{"formula": "GeSc₂Se₂Te₂", "sg": "R3̄m, no. 166", "xc": "mBEEF", "mean atomic volume [Å³ per atom]": 31.3}